{"compound": "Si2CO6", "space_group": "C2, #5", "method": "PBE", "remark": "doubtful: it includes the strain energy of another functional's geometry", "formation enthalpy [eV atom⁻¹]": -2.0}
{"compound": "TaWCrC", "space_group": "P3m1", "method": "MACE-MPA-0 (machine-learned potential)", "formation enthalpy [eV atom⁻¹]": 0.0}
{"compound": "Eu5Ni2B6", "space_group": "R-3m", "method": "PBE+U", "formation enthalpy [eV atom⁻¹]": -0.2}
{"compound": "IrAg3N", "space_group": "Pm-3m, #221", "method": "PBEsol", "formation enthalpy [eV atom⁻¹]": 1.0}
{"compound": "H-LaBO3", "space_group": "P2_1/m, #11", "method": "MACE-MPA-0 (machine-learned potential)", "formation enthalpy [eV atom⁻¹]": -3.3}
{"compound": "Nb2TiRuO8", "space_group": "P2/m, #10", "method": "LDA", "remark": "doubtful: it includes the strain energy of another functional's geometry", "formation enthalpy [eV atom⁻¹]": -2.7}
{"compound": "GeSb2Se4", "space_group": "R3m, #160", "method": "PET-OMAD-S (machine-learned potential)", "remark": "doubtful: it includes the strain energy of another functional's geometry", "formation enthalpy [eV atom⁻¹]": -0.2}
{"compound": "InGaSe3", "space_group": "P63/mmc", "method": "r2SCAN", "formation enthalpy [eV atom⁻¹]": -0.5}
{"compound": "Ti2PdCoSi4", "space_group": "Pm", "method": "PBE", "remark": "doubtful: it includes the strain energy of another functional's geometry", "formation enthalpy [eV atom⁻¹]": -0.4}
{"compound": "VMo4Si3", "space_group": "I4/mcm, #140", "method": "PBE", "formation enthalpy [eV atom⁻¹]": -0.5}
{"compound": "FeCo2Mn", "space_group": "P4mm, #99", "method": "SevenNet-0 (machine-learned potential)", "formation enthalpy [eV atom⁻¹]": 0.0}
{"compound": "Mo2SSe3", "space_group": "P-3m1, #164", "method": "r2SCAN", "remark": "doubtful: it includes the strain energy of another functional's geometry", "formation enthalpy [eV atom⁻¹]": -0.8}
{"compound": "Mo3NbS8", "space_group": "P-6m2, #187", "method": "PET-OMAD-S (machine-learned potential)", "remark": "doubtful: it includes the strain energy of another functional's geometry", "formation enthalpy [eV atom⁻¹]": -1.0}
{"compound": "Sb2RhCoO6", "space_group": "P4mm", "method": "rev-vdW-DF2", "formation enthalpy [eV atom⁻¹]": -1.0}
{"compound": "GaBNAs", "space_group": "R3m, #160", "method": "PBEsol", "formation enthalpy [eV atom⁻¹]": -0.3}
{"compound": "Ta2RuNiSi2", "space_group": "R-3m, #166", "method": "PET-OMat-S (machine-learned potential)", "formation enthalpy [eV atom⁻¹]": -0.1}
{"compound": "AlBN2", "space_group": "Cm, #8", "method": "r2SCAN+rVV10", "remark": "doubtful: it includes the strain energy of another functional's geometry", "formation enthalpy [eV atom⁻¹]": -1.0}
{"compound": "KLaZrRuO6", "space_group": "F-43m, #216", "method": "PBEsol", "formation enthalpy [eV atom⁻¹]": -2.5}
{"compound": "Li2ZnAl", "space_group": "Fm-3m, #225", "method": "PET-MAD-S 1.6 (machine-learned potential)", "formation enthalpy [eV atom⁻¹]": -0.1}
{"compound": "MgZnO2", "space_group": "Cm, #8", "method": "r2SCAN", "remark": "doubtful: it includes the strain energy of another functional's geometry", "formation enthalpy [eV atom⁻¹]": -2.3}
{"compound": "SiS2", "space_group": "P6_3/mmc, #194", "method": "PBE+D3(BJ)", "formation enthalpy [eV atom⁻¹]": -0.3, "measured": "SiS2 (Ibam): formation enthalpy = -250.6 kJ/mol (298 K)"}
{"compound": "NbC", "space_group": "P6_3/mmc, #194", "method": "PW91", "formation enthalpy [eV atom⁻¹]": -0.5, "measured": "NbC (NaCl type, Fm-3m): formation enthalpy = -139.8 kJ/mol"}
{"compound": "Mg2CdZn2Te5", "space_group": "Imm2, #44", "method": "PBEsol", "formation enthalpy [eV atom⁻¹]": -0.6}
{"compound": "TaAl2", "space_group": "Fm-3m, #225", "method": "r2SCAN", "formation enthalpy [eV atom⁻¹]": 0.6}